{"compound": "BrCl5Cs2Si", "space_group": "I4mm", "method": "r²SCAN+rVV10", "ab-plane hole mass [m0]": 3.1, "hole effective mass along c [m0]": 1.5}
{"compound": "NaHoP4O12", "space_group": "P21/c", "method": "r2SCAN", "effective mass of holes along c* [m0]": 3.8, "effective mass of holes in the b direction [m0]": 11}
{"compound": "NaCmNb4O12", "space_group": "I4/mmm", "method": "r2SCAN", "ab-plane hole mass [m0]": 2.6, "hole effective mass along c [m0]": 2.7}
{"compound": "Ga2Te3", "space_group": "C2/m", "method": "r²SCAN+rVV10", "effective mass of holes in the b direction [m0]": 0.16, "effective hole mass along a direction tilted 3° from the c axis [m0]": 2.8, "valence-band hole effective mass at an angle of 3° to the reciprocal axis a* [m0]": 12, "lab value": "Ga2Te3 (α, cubic, F-43m): hole mass 0.23 m_e"}
{"compound": "H2MnO12P4", "space_group": "P21/c", "method": "r²SCAN+U", "a-axis hole effective mass [m0]": 20}
{"compound": "CoO6RuSr", "space_group": "P312", "method": "r²SCAN+U", "ab-plane hole mass [m0]": 4.7, "hole effective mass along c [m0]": 7.3}
{"compound": "CaF6Pd2", "space_group": "C2/c", "method": "r2SCAN", "effective mass of holes in the b direction [m0]": 1.1, "hole effective mass along c [m0]": 2.9}
{"compound": "Al2La3O9Sc", "space_group": "P-3m1", "method": "r2SCAN", "ab-plane hole mass [m0]": 1.7, "hole effective mass along c [m0]": 1.8}
{"compound": "2H-SeZn", "method": "r2SCAN", "ab-plane hole mass [m0]": 0.85, "hole effective mass along c [m0]": 1.3, "lab value": "SeZn (phase not stated): hole mass 0.6 m_e (300 K, zincblende and wurtzite not distinguished); SeZn (zincblende, F-43m): hole mass 0.6 m_e (300 K)"}
{"compound": "Ag5LaTe4", "space_group": "Immm", "method": "r²SCAN+rVV10", "a-axis hole effective mass [m0]": 0.078, "effective mass of holes in the b direction [m0]": 0.76, "hole effective mass along c [m0]": 2.5}
{"compound": "O4PbZr", "space_group": "I41md", "method": "r2SCAN", "ab-plane hole mass [m0]": 2.0, "hole effective mass along c [m0]": 2.0}
{"compound": "Zn2GaTaN4", "space_group": "Pmn21", "method": "r2SCAN", "a-axis hole effective mass [m0]": 0.85, "hole effective mass along c [m0]": 2.4, "effective mass of holes in the b direction [m0]": 3.0}
{"compound": "F6GeNaTl", "space_group": "P312", "method": "r2SCAN", "ab-plane hole mass [m0]": 1.9, "hole effective mass along c [m0]": 1.2}
{"compound": "AgCuTiTe3", "space_group": "C2/m", "method": "r²SCAN+rVV10", "hole effective mass along c [m0]": 0.35, "effective mass of holes in the b direction [m0]": 0.37, "hole effective mass along a* [m0]": 0.66}
{"compound": "Al4CaSe7", "space_group": "Pmn21", "method": "r²SCAN+rVV10", "hole effective mass along c [m0]": 0.86, "effective mass of holes in the b direction [m0]": 7.9, "a-axis hole effective mass [m0]": 9.7}
{"compound": "Br2H2O2PbSr", "space_group": "Cm", "method": "r2SCAN", "effective mass of holes at 7° to the a-axis [m0]": 1.0, "hole effective mass at 7° from the normal to the ab plane [m0]": 3.6, "effective mass of holes in the b direction [m0]": 5.1}